Simulation summary

Formula & Case & Theory & Remark & Frequency below which phonons carry 50% of the heat [THz] & Phonon MFP at 50% thermal conductivity accumulation [nm] \\
\hline
4H-SiC & cobalt-on-silicon substitution, 4H, hexagonal silicon site, +1 charge state, defect density 1e20 cm⁻³, electron-phonon scattering neglected, relaxation time approximation at 300 K & r2SCAN + T-matrix and Boltzmann transport & this method missed its lab check on dopants that give free carriers; the defect's scattering is probably a little low & 3.3 & 1300 \\